r2SCAN gives Si substituting for P in a sheet of RhPCl2 (1 in 9) a total spin moment per cell of 1 μ_B and a largest atomic spin magnetic moment of 0.192 μ_B.